Computed values

crystal & case & method & remark & +1/-1 trap level above the silicon valence band edge [eV] \\
\hline
interstitial H near the interfaces of HfO$_2$ over SiO$_2$ on Si(001) & second SiO$_2$/HfO$_2$ interface (3), 2.8 Å into the amorphous SiO$_2$, coordinated to 1 O at q = +1, to 1 Si at q = -1 & TASK & one site in one model; its depth differs with its charge; the same calculation in HSE06 missed its lab check & 0.46 \\